{"formula": "A15 V3Ir", "sg": "Pm-3n, No. 223", "case": "under +1.5% shear between [001] and [110]", "xc": "PET-OMat-S (machine-learned potential)", "strain energy [meV per atom]": 0.907, "shearing stress (τ) [GPa]": 1.446}